## Sc3GaN (Pm-3m), (111) surface, ending in Sc3Ga over N
r2SCAN results
workfunction: 3.90 eV

## PdSeO3 (C2/m), self-trapped electron
r2SCAN+rVV10 results
remark: no self-trapped carrier was found
stabilisation energy of the self-trapped state: 0.00 eV